First-principles data

compound	functional	remark	result
reaction Ti(cyclo[CCHCHCHCHCH])(C6H6)* → Ti(C6H6)* + cyclo[CCHCHCHCHCH]* on Si-terminated C49-TiSi2(021) (axes a < c < b)	rev-vdW-DF2	-	Ti-C distance in the transition state (breaking bond) 2.67 Å; magnitude of the transition state's imaginary frequency (rigid slab) 89 cm-1; net Bader charge on the adsorbate in the transition state 0.36 e; zero-point correction to the forward barrier 0.02 eV
reaction Ti(cyclo[CCHCHCHCHCH])(C6H6)* → Ti(C6H6)* + cyclo[CCHCHCHCHCH]* on Al-terminated γ-TiAl(110)	rev-vdW-DF2	the program warned about an electronic state	Ti-C distance in the transition state (breaking bond) 3.30 Å; magnitude of the transition state's imaginary frequency (rigid slab) 43 cm-1; net Bader charge on the adsorbate in the transition state -0.47 e; zero-point correction to the forward barrier -0.01 eV
reaction Ti(N(CH3)2)2(Cp)* → Ti(N(CH3)2)2* + (Cp)* on Al-terminated Al3Ti(110)	rev-vdW-DF2	the saddle has no imaginary mode on a rigid slab; a much lower path may exist; DFT didn't follow the whole path	Ti-C distance in the transition state (breaking bond) 3.91 Å; net Bader charge on the adsorbate in the transition state -1.22 e; zero-point correction to the forward barrier -0.14 eV